Computed values

Within PET-OMAD-S (machine-learned potential), cadmium germanium nitride (CdGeN₂) (#160) ((0001) plane strained biaxially by +2%, remaining dimensions unchanged) is found to have a strain energy per atom of 8.206 meV per atom and an avg. in-plane stress (+ = tension) of 4.714 GPa.
Ag₂ZnSiO₄ (#164) was studied in PBE+D3(BJ), where its density of electronic states g(E) within roughly 0.2 eV on either side of the Fermi level equals 0.473 states/eV per atom.
Within GGA-PBEsol, Sb₂GaP₃ (#156) (remark: doubtful: it includes the strain energy of another functional's geometry) is found to have an E_form of 0.14 eV/atom.
Within PET-OMAD-S (machine-learned potential), PtNiGeSi (#6) (at 7.5 GPa) is found to have a cell volume per atom of 13.4 Å³/atom.